When ZrO2 in the polar orthorhombic Pca2_1 structure doped with Sn at 6.25% of cation sites and containing uncompensated O vacancies at 1.56% of O sites (stress-free, one quasi-random Zr30Sn2O63 cell, uniform polarization reversal through the tetragonal structure) is calculated with LDA (remark: not checked against measurements), the switching barrier is 37.3 meV per formula unit, the energy of the reversed state relative to the start, with the dopants left in place is 27.4 meV per formula unit and the spontaneous polarization (half the charge switched along c) is 50.7 μC/cm².
We ran HSE06 on r²SCAN+rVV10 geometries on Hf-doped wurtzite Al0.67Sc0.33N with Hf on 6.25% of cation sites and charge-compensating vacancies on 2.08% of cation sites (stress-free, one quasi-random Al28Sc16Hf3N48 cell, uniform polarization reversal through the layered hexagonal structure) (remark: not checked against measurements) and found that its switching barrier is 55.8 meV per formula unit.
We ran LDA on GaN (wurtzite), Sc content 16.7% of all cation sites, Sc in alternate (0001) layers only (stress-free, Ga40Sc8N48 cell, lowest unconstrained path found for polarization reversal in 48 formula units) (remark: not checked against measurements) and found that its switching barrier is 102.5 meV per formula unit.
We ran GGA-PBEsol on magnesium-doped ZrO2 in the polar Pca2_1 phase, Mg on 3.12% of cation sites with compensating V_O on 1.56% of O sites ((111) film at +3% biaxial strain, one quasi-random Zr31MgO63 cell, lowest unconstrained path found for polarization reversal in 32 formula units) (remark: not checked against measurements; the polar phase is strongly distorted) and found that its switching barrier is 13.1 meV per formula unit.
When polar orthorhombic (Pca21) ZrO2 with Ge on 6.25% of the cation sites ((001) film at +2% biaxial strain, one quasi-random Zr30Ge2O64 cell, lowest unconstrained path found for polarization reversal in 32 formula units) is calculated with LDA (remark: not checked against measurements; the path passes a structure below both polar states; its saddle is one of uniform reversal), the switching barrier is 1.9 meV per formula unit.
We ran r²SCAN+rVV10 on GaN (wurtzite), Nd content 8.33% of cation sites (stress-free, one quasi-random Ga44Nd4N48 cell, uniform polarization reversal through the layered hexagonal structure) (remark: not checked against measurements) and found that its switching barrier is 431.6 meV per formula unit, its energy of the reversed state relative to the start, with the dopants left in place is 0.9 meV per formula unit and its spontaneous polarization (half the charge switched along c) is 126.8 μC/cm².
When ZrO2:(Gd,Ta) in the polar Pca2₁ phase, on 3.12% and 3.12% of cation sites respectively (stress-free, one quasi-random Zr30GdTaO64 cell, lowest unconstrained path found for polarization reversal in 32 formula units) is calculated with GGA-PBEsol (remark: not checked against measurements), the switching barrier is 32.4 meV per formula unit.
When wurtzite AlN with B on 25% of the cation sites, with the dopants filling adjacent basal planes in turn (stress-free, Al36B12N48 cell, lowest unconstrained path found for polarization reversal in 48 formula units) is calculated with GGA-PBEsol (remark: not checked against measurements), the switching barrier is 63.5 meV per formula unit.
When polar orthorhombic (Pca21) ZrO2 with Sc on 3.12% of the cation sites and F on 1.56% of the anion sites (stress-free, one quasi-random Zr31ScO63F cell, uniform polarization reversal through the tetragonal structure) is calculated with GGA-PBEsol (remark: not checked against measurements), the switching barrier is 43.2 meV per formula unit, the energy of the reversed state relative to the start, with the dopants left in place is 3.6 meV per formula unit and the spontaneous polarization (half the charge switched along c) is 53.0 μC/cm².
We ran r²SCAN on wurtzite Al0.67Sc0.33N with Lu on 12.5% of the cation sites (stress-free, one quasi-random Al26Sc16Lu6N48 cell, uniform polarization reversal through the layered hexagonal structure) (remark: not checked against measurements) and found that its switching barrier is 80.3 meV per formula unit, its energy of the reversed state relative to the start, with the dopants left in place is 5.0 meV per formula unit and its spontaneous polarization (half the charge switched along c) is 96.3 μC/cm².
When wurtzite AlN alloyed with Zn and Si at 8.33% and 8.33% of the cation sites, respectively (stress-free, one quasi-random Al40Zn4Si4N48 cell, lowest unconstrained path found for polarization reversal in 48 formula units) is calculated with LDA (remark: not checked against measurements), the switching barrier is 90.5 meV per formula unit.
When polar orthorhombic (Pca21) ZrO2 with Dy on 6.25% of the cation sites and compensating vacancies on 1.56% of the O sites (stress-free, one quasi-random Zr30Dy2O63 cell, uniform polarization reversal with oxygen crossing the cation planes, through Pbcm) is calculated with r²SCAN+rVV10 (remark: not checked against measurements), the switching barrier is 131.4 meV per formula unit, the energy of the reversed state relative to the start, with the dopants left in place is 2.6 meV per formula unit and the spontaneous polarization (half the charge switched along c) is 66.5 μC/cm².